Computed values

formula & symmetry & case & theory & remark & result \\
\hline
hexagonal SiC & P6$_{3}$mc & glide on (0001) with slip vector 1/3[$\bar{1}$100], 4H polytype, in the glide set & r2SCAN meta-GGA & not checked against measurements & unstable stacking fault energy (relaxed only along the normal) 3120 mJ/m²; fraction of the slip at the energy's maximum (relaxed only along the normal) 0.5; greatest restoring stress (relaxed only along the normal) 55.80 GPa; fault energy after the whole slip (relaxed only along the normal) 17.1 mJ/m² \\
cubic Si & Fd$\bar{3}$m & glide on (111) with slip vector 1/6[11$\bar{2}$], in the glide set, with 10×10²⁰ free holes per cm³ & LDA on r2SCAN geometries & not checked against measurements & unstable stacking fault energy (relaxed only along the normal) 1538 mJ/m²; fault energy after the whole slip (relaxed only along the normal) 26.0 mJ/m² \\
InAs & F-43m & slip by 1/6[11-2] on (111), in the glide set, under 2% compressive biaxial strain in the plane & LDA on r2SCAN geometries & not checked against measurements & unstable stacking fault energy (relaxed only along the normal) 1162 mJ/m²; fault energy after the whole slip (relaxed only along the normal) 33.0 mJ/m² \\
cubic NiSi$_{2}$ & Fm$\bar{3}$m & slip along [100] on the (001) plane, between atomic planes 1.39 Å apart, under 3% tensile strain along the plane's normal, counting the work against that constant stress & LDA on r2SCAN geometries & not checked against measurements & unstable stacking fault energy (also relaxed sideways) 1450 mJ/m² \\
ZnSe & F-43m & slip by 1/6[11-2] on (111), in the glide set, with 10×10²⁰ free electrons per cm³ & PBEsol on r2SCAN geometries & not checked against measurements & unstable stacking fault energy (relaxed only along the normal) 741 mJ/m²; fault energy after the whole slip (relaxed only along the normal) 30.2 mJ/m² \\
tetragonal MoSi$_{2}$ & I4/mmm & slip along [100] on the (013) plane, between atomic planes 2.00 Å apart & LDA on r2SCAN geometries & not checked against measurements & unstable stacking fault energy (relaxed only along the normal) 3084 mJ/m² \\
hexagonal CdS & P6$_{3}$mc & glide on (10$\bar{1}$0) with slip vector 1/3[$\bar{1}$2$\bar{1}$0], between atomic planes 1.20 Å apart, between its closer planes & LDA on r2SCAN geometries & not checked against measurements & unstable stacking fault energy (relaxed only along the normal) 1099 mJ/m² \\
cubic CoSi$_{2}$ & Fm$\bar{3}$m & slip along [100] on the (001) plane, between atomic planes 1.37 Å apart, under 3% tensile strain along the plane's normal, counting the work against that constant stress & r2SCAN meta-GGA & not checked against measurements & unstable stacking fault energy (relaxed only along the normal) 1821 mJ/m²; fraction of the slip at the energy's maximum (relaxed only along the normal) 0.28; greatest restoring stress (relaxed only along the normal) 20.17 GPa \\